Simulation summary

Within r2SCAN, ReFeSi in Pm is found to have a density of 11.67 g/cm3, an energy above the lowest-energy combination of other phases of 205 meV/atom, an E_coh of 5.62 eV atom⁻¹ and a D(EF) of 0.59 per eV per atom. CdSe2O5 in C2/c was studied in r2SCAN+rVV10, where its bulk modulus B0 equals 44 GPa. La2Ir4ZnGe3 in P-4m2 was studied in r2SCAN, where its density equals 11.86 g/cm3, its energy above the lowest-energy combination of other phases equals -9 meV/atom, its E_coh equals 5.77 eV atom⁻¹ and its D(EF) equals 0.61 per eV per atom. Within r2SCAN, a W7Mo(0001) slab in R-3m is found to have a surface energy σ of 3.7 J m⁻². Within r2SCAN, TiTa4Re11 in Pm-3m is found to have a shear elastic modulus of 153 GPa and a tensile modulus of 395 GPa. Within r2SCAN, alpha-CaAlF5 in C2/c is found to have a density of 2.94 g/cm3, an energy above the lowest-energy combination of other phases of 5 meV/atom and an E_coh of 5.46 eV atom⁻¹. Within r2SCAN+rVV10, a LiHf4N5(001) slab in I4/m is found to have an E_vac − EF of 2.3 eV. Within r2SCAN, the (011) surface of Hf3InN in Cmcm is found to have an E_vac − EF of 3.8 eV. Within HSE06, Os2Zn2B in Cmcm is found to have a calculated E_gap of 0.0 eV. Within r2SCAN, a neutral calcium-site vacancy in CaPt in Cmcm (Ca-rich) is found to have a ΔEf of 4.5 eV. HgSnAs2 in I-42d was studied in r2SCAN+rVV10, where its equilibrium crystal shape (ECS) elongation equals 1.03, its ECS flatness equals 1, its average surface energy of the equilibrium crystal shape equals 0.574 J m⁻², its energy of formation of a 5 nm nanocrystal equals 0.091 eV atom⁻¹ and its sphericity of the Wulff shape equals 0.96. MnIn17Al18P36 in Pm was studied in r2SCANh (remark: the magnetic order is undecided), where its max. atomic moment equals 4.03 Bohr magnetons and its saturation magnetisation μ_0M_s equals 0.03 T.